DFT results

When HfZr3Se8 in C2/m (strained +1.8% in shear between [100] and [010]) is calculated with PBEsol, the energy relative to the unstrained cell is 1.686 meV/atom and the shear stress is 1.391 GPa.

We ran PBE+D3(BJ) on As3InS3Se3 in R3m (remark: doubtful: the gap is so narrow that the bands may be inverted) and found that its electron effective mass is 0.19 m_e.

We ran PBE+U on VI3O9 in P63 and found that its magnetic moment is 0.2 μB/atom.

We ran PBEsol on Ba2TiVS6 in P-3m1 (biaxial ε_∥ = +0.75%, (0001) plane) (remark: doubtful) and found that its density of states within about 0.2 eV of the Fermi level is 0.339 states/eV per atom.

We ran SevenNet-l3i5 (machine-learned potential) on K2AuF4 in C2/m (remark: without LO-TO splitting) and found that its highest zone-center phonon is 417 cm-1.

When LaBiSc2O6 in I-42m is calculated with PBE, the density is 6.637 g/cm³, the mean distance to the nearest neighbour is 2.158 Å, the lattice constant a is 5.721 Å, the lattice constant c is 8.161 Å and the mean distance from the Sc site to its 6 nearest neighbours is 2.088 Å.

When Li8SnO6 in P63cm is calculated with LDA, the formation energy is -2.1 eV/atom.

We ran HSE06@PBE on a 2D sheet of Sn2SSe3 and found that its computed smallest direct gap is 1.564 eV.